Simulation summary

intermetallic Y12Ni6Zn in Im-3 | r2SCAN | avg. Bader vol. (Y) 20.3 Å3 | avg. Bader vol. (Ni) 25.6 Å3 | avg. Bader vol. (Zn) 41.1 Å3
C15H14N2O6 in P-1 | r2SCAN+rVV10 | energy separation ΔE to the next valence band 0.05 eV
titanium tin nitride Ti6SnN in R-3m | r2SCAN (remark: metallic, and in good metals electrons carry most of the heat) | ratio of bulk modulus to shear modulus 1.78 | longitudinal sound velocity vL 6.76 km/s | transverse speed of sound 3.83 km/s | average acoustic velocity 4.26 km/s | Debye characteristic temperature 503 K | minimum lattice thermal conductivity 1.3 W/m-K
lithium gallium hafnium bromide LiGaHfBr6 in P-31c | r2SCAN+rVV10 | average electron effective mass 0.96 m0
Zr6CN in P-31c | r2SCAN | density of states at the Fermi level 0.80 per eV per atom
lanthanum aluminum selenide La3AlSe2 in Immm | r2SCAN+rVV10 | G-modulus 33.6 GPa | elastic modulus 85.3 GPa | Poisson coefficient 0.27 | density 5.61 g/cm3 | bulk modulus under hydrostatic loading 61.4 GPa | elastic anisotropy index Aᵁ 2.0
intermetallic Ti3NbFe in C2/m | r2SCAN | second-order elastic constant C46 -12.1 GPa
Ag2ZnGa5 in C2/m | r2SCAN | orbital-resolved DOS at EF for Ag 4d (eV⁻¹ per Ag atom) 0.061 | orbital-resolved DOS at EF for Zn 3d (eV⁻¹ per Zn atom) 0.010 | orbital-resolved DOS at EF for Ga 4s (eV⁻¹ per Ga atom) 0.094 | orbital-resolved DOS at EF for Ga 4p (eV⁻¹ per Ga atom) 0.28
copper silicide Cu15Si4 in I-43d | r2SCAN | shortest Cu–Si bond length 2.41 Å | shortest Cu–Cu bond length 2.46 Å
TlMgTeI in P3m1 | r2SCAN+rVV10 | calculated smallest direct gap 2.60 eV | bandgap calculated with spin–orbit coupling (SOC) 1.75 eV
intermetallic LaIrPdSn2 in P4/nmm | r2SCAN | electric field gradient Vzz at La 6.67 ×10²¹ V/m² | EFG asymmetry parameter η at the La site 0.00 | magnitude of the La quadrupole coupling constant 33.2 MHz | highest nuclear quadrupole resonance frequency of lanthanum 7.12 MHz | electric field gradient Vzz at Pd 4.28 ×10²¹ V/m² | EFG asymmetry parameter η at the Pd site 0.00
indium aluminum fluoride InAlF6 in P-31c | r2SCAN | formation enthalpy -3.33 eV per atom
HfPd4Au4 in I4/mmm | r2SCAN | shortest Hf–Pd bond length 2.78 Å | shortest Pd–Au bond length 2.82 Å
C16H15NO3S in P-1 | r2SCAN+rVV10 | energy separation ΔE to the next valence band 0.17 eV
intermetallic MgHf2Pt3 in Imma | r2SCAN | V/N 17.9 Å³/atom
calcium copper antimonide CaCuSb in P-6m2 | r2SCAN | density of states at the Fermi level 0.15 per eV per atom
neodymium magnesium nickel hydride NdMgNi4H7 in F-43m | r2SCAN | unscreened plasma energy of the conduction electrons 1.91 eV | αs (opaque sample) 57 % | visible light transmission (VLT) through a 10 nm film 48 % | mean imaginary part of the interband dielectric function from 800 to 2500 nm 18
monazite-type SrSeO4 | r2SCAN | incompressibility 61 GPa
lanthanum nickel cobalt oxide La2NiCoO6 in P2_1/c | r2SCAN+U | avg. Bader vol. (La) 17.0 Å3 | avg. Bader vol. (Ni) 7.8 Å3 | avg. Bader vol. (Co) 6.7 Å3 | avg. Bader vol. (O) 11.0 Å3
V2MoSe4S2 in P3m1 | r2SCAN+rVV10 | average electron effective mass 0.99 m0
ScTi3Ir4 in P4/mmm | r2SCAN | Re(ε) at 633 nm 15 | ε2 at 633 nm 28
lutetium ruthenium silicide LuRu2Si2 in I4/mmm | r2SCAN | density of states at the Fermi level 0.43 per eV per atom
C5H12ClGaO in P21/c | r2SCAN+rVV10 | energy separation ΔE to the next valence band 0.00 eV
Ca2Gd2NiMnO8 in Cm | r2SCAN+U | shortest Mn–O bond length 1.86 Å | shortest Ni–O bond length 1.98 Å | shortest Ca–O bond length 2.18 Å | shortest Gd–O bond length 2.18 Å
intermetallic NbRh4Ga5 in P4/mmm | r2SCAN | shortest Rh–Ga bond length 2.59 Å | shortest Nb–Ga bond length 2.82 Å
holmium chromium boride Ho3CrB7 in Cmcm | r2SCAN | mean net atomic charge of Ho from Bader analysis 1.55 e | mean net atomic charge of Cr from Bader analysis 0.91 e | mean net atomic charge of B from Bader analysis -0.79 e
C4H8CrO5 in C2/c | r2SCAN+U+rVV10 | ΔE to next VB (same spin) 0.00 eV
Ca3Ni2Sn3 in C2/m, 119Sn Mössbauer spectrum | r2SCAN | site-averaged isomer shift δIS (CaSnO3 or SnO2 reference) 1.99 mm/s
intermetallic Au2ZrGa in Fm-3m | r2SCAN | mean net atomic charge of Au from Bader analysis -1.06 e | mean net atomic charge of Zr from Bader analysis 1.79 e | mean net atomic charge of Ga from Bader analysis 0.34 e
cesium lithium thorium selenide CsLiThSe3 in Cmcm | r2SCAN+rVV10 shifted to the HSE06 gap | long-wavelength refractive index 2.27 | optical dielectric constant 5.14 | index of refraction at 589 nm 2.41 | double refraction at long wavelengths 0.166 | Δn at 589 nm 0.218 | constringence 12
Rb2GeW3O12 in C2 | r2SCAN | n-type DOS effective mass 7.7 m0 | Nc at 300 K 5.4e+20 cm⁻³ | gap to the next-higher conduction band 0.52 eV | hole effective mass 2.6 m0 | DOS effective mass m*_DOS (holes) 3.2 m0 | effective density of states in the valence band at 300 K 1.5e+20 cm⁻³
cobalt germanide CoGe2 in Pnnm | r2SCAN | volume-normalized absorption cross section of a small nanosphere in water (400–700 nm) 7.5 μm²/μm³ | volume-normalized absorption cross section of a small nanosphere in water (700–1350 nm) 4.0 μm²/μm³